{"compound": "Ti2N", "space_group": "P42/mnm", "system": "Zn_i center", "method": "DFT (r2SCAN)", "Zn site moment, m(Zn) [Bohr magnetons]": 0, "relaxation volume [Å³]": 11.6, "shortest zinc-titanium distance [Å]": 2.29, "shortest zinc-nitrogen distance [Å]": 2.65}